DFT results

Co hopping between interstitial positions in hexagonal molybdenum monocarbide (P6̄m2) was studied in RPBE on r2SCAN geometries, where its magnetic moment of Co at the transition state equals 0.0 μ_B.
Within ωB97M-V//r2SCAN+rVV10, the ligand transfer F* + SiCl4 → Cl* + SiFCl3, which hands Cl to a top Hf atom (originally bonded to 6 F) on (100) facet of HfF₄ (cell area 1.52 nm²) (remark: not checked against measurements) is found to have an adsorption energy before reaction (negative if bound) of -0.62 eV, a reaction energy from the separated reactants to the separated products of -0.30 eV, a ΔE_rxn (separated reactants → adsorbed products, before desorption) of -0.74 eV and an energy of the desorbed gaseous product relative to its adsorbed state of 0.44 eV.
CHC(O)CF₂O* dissociation to CHC(O)CFO* + F* at the (111) surface of copper was studied in r2SCAN+rVV10//rev-vdW-DF2 (remark: not checked against measurements), where its reaction energy with each species adsorbed separately equals -0.37 eV.
Within LAK on r2SCAN geometries, an O atom (bonded to 1 Ga and 2 Zn; 3.64 Å from the defect) at an O vacancy holding one H (charge -1; as H on metal; the missing O was bonded to 3 Ga and 1 Zn; nearest metals Ga at 2.0 Å, Ga at 2.2 Å, Ga at 2.4 Å, Zn at 2.4 Å and Ga at 3.0 Å) in amorphous In-Ga-Zn oxide (In:Ga:Zn = 1:3:2) (remark: such values missed their lab check; a learned potential made the glass; it may ionize in a larger cell; metals trap two of the electrons, and in HSE06 such forms are almost never as stable as charge +1; includes a lasting rearrangement of the glass) is found to have a nuclear quadrupole coupling constant C_Q of ¹⁷O of 4.89 MHz.
thermal ALD of RuSi on Ru/Si-terminated CsCl-type RuSi(110) from Ru(dmbd)(CO)3, then SiH3CH3 (doses: 10 Pa for 2 s then 100 Pa for 10 s, with 5 s purges, dmbd: 2,3-dimethylbutadiene) was studied in a mean-field microkinetic model on r2SCAN+rVV10//rev-vdW-DF2 (worse than guessing on published processes) (remark: this model missed its lab check; growth from the precursor alone may be false; the model has no sink for the precursor's carbon, so any that stays limits growth; no growth of RuSi, with solid C favoured; that may be false, as this functional puts deposition too far uphill), where its net areal density of Ru atoms added per cycle at 100 °C equals 0.00 atoms/nm² and its net areal density of Si atoms added per cycle at 100 °C equals 0.00 atoms/nm².
B solute at the Σ9 (114)[11̄0] STGB in bcc Mo (interstitial solute, areal density 4.75 nm⁻²) was studied in r2SCAN + Landauer transport (remark: this method missed its lab check on pure metals' clean boundaries), where its additional specific resistance due to the solute equals 0.171 fΩ m², its RA product equals 1.06 fΩ m², its mean electron reflectance equals 56.6 % and its Landauer conductance divided by cross-sectional area equals 0.5333 ×10¹⁵ S/m².
the gas-phase dissociative ionization e⁻ + SiF(NMe2)3 → Si(NMe2)3⁺ + F + 2 e⁻ was studied in r2SCAN-D4//ωB97X-D3(BJ) (remark: not checked against measurements), where its thermochemical onset at 0 K equals 11.83 eV.
e + TiI₂ → I + TiI+ + 2e (dissociative ionization, gas phase) was studied in B2GP-PLYP-D3(BJ)//ωB97X-D3(BJ) (remark: not checked against measurements; includes a large, rough spin-orbit shift), where its thermochemical onset at 0 K equals 10.46 eV.
the aqueous oxidation of the Si-Si bond of SiH(GeH3)(SiH3)-SiH3 (a cluster model of SiGe) by peracetic acid (3 further explicit waters, etchant at 1 mol/L, one-step oxidation) was studied in ωB97M-V/SMD//B3LYP-D4 (remark: this method missed its lab check), where its ΔG‡ at 25 °C (maximum rise in G from the reactants or any prior minimum) equals 114.3 kJ mol⁻¹, its lg(k/s⁻¹) per bond from Eyring theory at 25 °C and c(etchant) = 1 mol/L equals -7.2 and its log_10 of the second-order transition-state theory rate constant per bond in M⁻¹ s⁻¹ (25 °C, dilute limit) equals -7.2.
Within r2SCAN + harmonic transition-state theory, a regular Si-O bond near the interface of orthorhombic Hf0.5Zr0.5O2(100) on amorphous SiO2 (0.6 Å into the amorphous SiO2 from interface 1, total charge 0, reaction: among the atoms of Si-O + HF, a step that breaks Hf-O, Hf-O, Si-O, Si-F and O-H and forms Hf-O, Hf-O, Si-F, Si-O and O-H) (remark: one path at one site in one model; a more direct path may be much lower; may include a change elsewhere in the stack; more than one step, with one saddle converged; only H's modes are counted, with one too many at the saddle; no tunnelling; not checked against measurements) is found to have a H/D KIE for the forward step at 125 °C of 1.2, a H/D KIE for the forward step at 400 °C of 1.1, a k_H/k_D for the reverse reaction at 125 °C of 1.0 and a k_H/k_D for the reverse reaction at 400 °C of 1.0.
the gas-phase reaction Ru(chd)(CO)2 + B(OH)(OSiH3)2 → RuH(OB(OSiH3)2)(chd)(CO)2 (second reactant: a molecular model of boron's hydroxyl; surface modeled: silica; chd: 1,3-cyclohexadiene) was studied in ωB97X-D3(BJ) (remark: a species has a lower, rearranged form; the path may end in a higher isomer of the product), where its interatomic distance of the former H–O bond in the product equals 3.68 angstrom, its Mayer bond order of the broken H-O bond in the product equals 0.00, its d(Ru–H) of the new bond in the product equals 1.59 angstrom, its Mayer bond order of the new Ru-H bond in the product equals 0.78, its d(Ru–O) of the new bond in the product equals 2.13 angstrom and its Mayer bond order of the new Ru-O bond in the product equals 0.44.
Within HSE06 on r2SCAN geometries, an H atom (neighbours Zn at 1.72 Å (which has 3 O), In at 2.14 Å (5 O), In at 2.36 Å (5 O), In at 2.44 Å (5 O); nearest O at 2.62 and 2.69 Å) at an O vacancy holding two H (charge +2; as one H on metal and a hydroxyl; the missing O was bonded to 3 In and 1 Zn; nearest metals Zn at 1.8 Å, In at 2.1 Å, In at 2.4 Å, In at 2.4 Å and Ga at 3.8 Å) in amorphous phase of In-Ga-Zn-O with 2:1:1 cation stoichiometry (remark: such values missed their lab check, which had only other elements; a learned potential made the glass) is found to have a nuclear quadrupole coupling constant C_Q of ²H of 0.028 MHz and an asymmetry parameter η of the electric field gradient tensor of 0.25.
Within a collision-limit estimate on ωB97M(2)//PBE0-D3(BJ), the gas-phase reaction VO(NEt2)3 → VO(NEt2)2 + NEt2 (remark: not checked against measurements) is found to have an upper-bound log10 k(p→∞) at 200 °C, with k in s⁻¹ of -13.7, an upper-bound log10 k(p→∞) at 300 °C, with k in s⁻¹ of -7.6 and an upper-bound log10 k(p→∞) at 400 °C, with k in s⁻¹ of -3.3.
the reaction AlH(CH3)2Cl* + TaCl4* → Al(CH3)2Cl* + TaHCl4* on Al-terminated Al3Ta(110) was studied in harmonic transition-state theory on r2SCAN+rVV10//rev-vdW-DF2 (remark: the same calculation in rev-vdW-DF2 missed its lab check on barriers; the barrier may be too low, as DFT didn't follow the whole path; a much lower path may exist), where its log10 of the reverse rate constant in s⁻¹ at 300 °C, per site at unit coverages equals -0.6.
the oxidation of SiH(GeH₃)F-H (a cluster analogue of SiGe) at its Si-H bond by ethaneperoxoic acid in aqueous media (3 extra explicit H2O, [etchant] = 1 M, multistep oxidation pathway) was studied in ωB97M-V/SMD//B3LYP-D4 (remark: this method missed its lab check), where its Gibbs free energy of the reactant complex relative to the separated reactants at 25 °C equals 22.0 kJ mol⁻¹, its G(TS1) − G(separated reactants) for Si–O bond formation with H transfer at 25 °C equals 37.7 kJ mol⁻¹, its Gibbs free energy of the intermediate (adduct) relative to the separated reactants at 25 °C equals 37.6 kJ mol⁻¹, its second transition-state free energy at 25 °C for oxygen–hydrogen bond formation with hydrogen transfer and cleavage of the Si–H and O–O bonds, referenced to infinitely separated reactants equals 90.4 kJ mol⁻¹ and its ΔG_PC relative to isolated reactants (T = 25 °C) equals -426.3 kJ mol⁻¹.
Within LDA, P42/nmc tetragonal ZrO₂ containing 25% germanium on the metal sites (no applied stress, one SQS realization with cell contents Zr₂₄Ge₈O₆₄) (remark: not checked against measurements; the tetragonal cell is distorted, and is tetragonal only on average) is found to have a mean optical dielectric constant of 5.27.